compound  symmetry  theory  calculated band gap E_g [eV]
CsGeSbI6  No. 149  PBE0  3.73
RuMoTi2  No. 225  vdW-DF-C09  0.00